First-principles data

Si(111) with one H bonded to every outermost Si atom, etch step (*Si)SiBr3 + Br2(g) → *SiBr + SiBr4(g) (Br2 breaking the last Si-Si back bond), 1.15 nm^2 surface supercell; r2SCAN+rVV10; ZPE correction to the activation energy from the adsorbed state: -0.02 eV; ZPE correction to the transition-state energy (vs. separated reactants): -0.01 eV; ZPE correction to the adsorption energy before reaction: 0.01 eV; change in zero-point energy from the separated reactants to the separated products: 0.02 eV
amorphous SiO2 with 4.1 OH per nm², etch step (*O)Si(OH)3 + H2O(g) → *OH + Si(OH)4(g) (H2O breaking the last Si-O back bond, with a neighbouring group of the surface as the proton's relay; once the site has reacted with 2 H2O), at the Si that starts bonded to O at 1.61, O at 1.61, O at 1.63 and O at 1.65 Å, whose 1.63 Å bond breaks, 1.45 nm² cell; r2SCAN+rVV10 (remark: one patch of a glass that a learned potential made; one site of one small amorphous model; the surface is metastable, as it has a lower form); zero-point energy correction to the barrier relative to the adsorbed reactant: -0.08 eV; zero-point energy correction to the TS energy with respect to the isolated reactants: 0.03 eV; zero-point energy correction to the adsorption energy prior to reaction: 0.11 eV; change in zero-point energy from isolated reactants to isolated products: -0.01 eV